| Compound | System | Functional | Remark | Biaxial strain of the CuGaP2Se6 layer [%] | Magnitude of the electrostatic potential step across a lone CuGaP2Se6 layer on this lattice [V] | Biaxial strain of the GaS layer [%] |
|---|---|---|---|---|---|---|
| GaS monolayer on a polar CuGaP$_{2}$Se$_{6}$ monolayer | √3×√3 on 1×1 cells, rotated by 30°, the polar layer strained to fit | r2SCAN+rVV10 | not checked against measurements | -1.94 | 0.356 | 0.00 |